Calculated properties

| formula | case | method | remark | core-level Si 2p3/2 binding energy (from the vacuum level of the adsorbate-free surface, calibrated to one measured line) [eV] | core-level Si 2p3/2 binding-energy shift (relative to the substrate's own line) [eV] |
|---|---|---|---|---|---|
| bare Si0.5Ge0.5(100), with buckled dimers (p(2×2)) | Si atom (bonded to 3 C and N; one of 2 alike) of intact adsorbed SiMe3(NHSiMe3), coverage 0.82 per nm² | PBEsol ΔSCF on r2SCAN+rVV10 geometries | its lab check passed, but had no case like this; one random arrangement of the alloy | 106.40 | 2.11 |